{"formula": "Hf₂MoPd(1 1 0) slab", "sg": "Fm3̄m", "case": "6.9 Å slab", "xc": "DFT (r2SCAN)", "surface energy [J/m²]": 2.23}
{"formula": "Sn₆AsTe₃S₂(0 1 0) slab", "sg": "C2/m", "case": "12.7 Å slab", "xc": "DFT (r2SCAN)", "work function [eV]": 4.64}